Simulation summary

[DFT (r2SCAN)] Cu2P3O10 (P2_1/m, monoclinic): elastic constant (C25) = 16.2 GPa
[r2SCAN+rVV10] HfTa2Te6 (C2/m, monoclinic): elastic constant (C15) = 2.5 GPa, elastic constant (C25) = 4.2 GPa
[DFT (r2SCAN)] CuNiSe2 (P-1): elastic constant (C25) = -3.3 GPa, elastic constant (C36) = -3.2 GPa
[DFT (r2SCAN)] Ca2GeN (Cmcm, orthorhombic): elastic constant (C44) = 10.5 GPa, elastic constant (C66) = 21.4 GPa
[DFT (r2SCAN)] YScFe4 (F-43m, cubic): elastic constant (C11) = 105 GPa
[DFT (r2SCAN)] Ca2Ir5Si4 (Fmmm, orthorhombic): elastic constant (C66) = 58.2 GPa
[DFT (r2SCAN)] TaNb2V (P4/mmm, tetragonal): elastic constant (C66) = 22.6 GPa
[r2SCAN+rVV10] La3N2 (P-3m1, trigonal): elastic constant (C44) = 4.9 GPa, elastic constant (C14) = -1.6 GPa
[DFT (r2SCAN)] AgBi2IrO8 (Cmmm): elastic constant (C44) = 18.7 GPa
[DFT (r2SCAN)] Sr2Pd4AgSn3 (P-4m2, tetragonal): elastic constant (C44) = 8.0 GPa
[DFT (r2SCAN)] Hf2FeIr (P4/mmm): elastic constant (C11) = 264 GPa, elastic constant (C12) = 148 GPa
[DFT (r2SCAN)] Sr2CuGa3Al4 (P-4m2, tetragonal): elastic constant (C12) = 35.1 GPa, elastic constant (C44) = 19.7 GPa
[r2SCAN+rVV10] AuAsTe4 (C2/m): elastic constant (C22) = 104 GPa, elastic constant (C23) = 31.3 GPa
[DFT (r2SCAN)] Ti3NbIn2 (P-3m1): elastic constant (C11) = 191 GPa, elastic constant (C12) = 114 GPa, elastic constant (C13) = 62.9 GPa, elastic constant (C33) = 214 GPa, elastic constant (C44) = 60.4 GPa, elastic constant (C14) = 16.0 GPa
[r2SCAN+U+rVV10] manganese(IV) sulfate (P-1, triclinic): elastic constant (C24) = 5.0 GPa, elastic constant (C25) = -0.2 GPa, elastic constant (C26) = -1.3 GPa, elastic constant (C34) = -4.2 GPa, elastic constant (C35) = -7.8 GPa, elastic constant (C36) = -1.0 GPa
[DFT (r2SCAN)] Ca2In9Ga (P4/mmm): elastic constant (C44) = 4.9 GPa
[DFT (r2SCAN)] Y2Ni3AgSn4 (P-4m2, tetragonal): elastic constant (C44) = 19.0 GPa
[DFT (r2SCAN)] Zr2Ru4Ga3 (C2/m): elastic constant (C46) = 4.8 GPa
[DFT (r2SCAN)] VP4 (C2/c): elastic constant (C13) = 10.4 GPa, elastic constant (C23) = -18.3 GPa, elastic constant (C33) = 145 GPa
[DFT (r2SCAN)] Y3NiRh2 (P-3m1, trigonal): elastic constant (C14) = 3.9 GPa
[r2SCAN+U] La3NiAl2O9 (P321, trigonal): elastic constant (C12) = 149 GPa, elastic constant (C14) = 46.2 GPa
[r2SCAN+U] CaCoO(AsO4) (P2_12_12_1, orthorhombic): elastic constant (C44) = 48.3 GPa, elastic constant (C55) = 47.7 GPa, elastic constant (C66) = 46.3 GPa
[DFT (r2SCAN)] RhPd2In3 (P4/mmm, tetragonal): elastic constant (C11) = 166 GPa, elastic constant (C12) = 132 GPa
[DFT (r2SCAN)] La3CoGa2 (C2/c, monoclinic): elastic constant (C44) = 15.6 GPa, elastic constant (C55) = 26.3 GPa, elastic constant (C66) = 15.3 GPa, elastic constant (C15) = -4.4 GPa, elastic constant (C25) = -1.3 GPa, elastic constant (C35) = 0.2 GPa